Simulation summary

1. Sn5Se4 [#14]: PBEsol lattice constant a 7.368 Å, lattice constant b 5.676 Å, lattice constant c 12.13 Å
2. WMoS3Te [#160], neutral Te-site vacancy, 54-atom host supercell, chemical potentials taken from the elemental phases: r2SCAN+D3(BJ)-ATM defect formation energy 1.15 eV
3. W3Cr [Fm-3m]: LDA density of states within about 0.2 eV of the Fermi level 0.540 states/eV per atom, mean Fermi velocity 4.281 10⁵ m/s
4. BSiPN4 [#146], neutral N-site vacancy (3-fold site), 56 atoms/cell: HLE17 net spin moment of the cell 1.012 μB, largest spin moment on one atom 0.244 μB
5. CsH6AsC2Se2 [#15], neutral As-site vacancy, 48 atoms/cell: PBEsol net spin moment of the cell 1 μB, largest spin moment on one atom 0.185 μB
6. InAuNiSn [#12], (010) face, 8.3 Å thin film: vdW-DF-cx density of states within about 0.2 eV of the Fermi level 0.582 states/eV per atom
7. Ni3Bi2Te2, slab cut parallel to the (001) plane, thickness: approx. 12 Å, indexing: ordered cell: PBEsol+DMFT largest lasting moment of a d shell in the paramagnet 0.063 μB, largest instantaneous moment of a d shell 0.979 μB, mass enhancement of the quasiparticles 1.212
8. Cs2MgBr4 [#139]: HSE06 energy of formation -1.88 eV per atom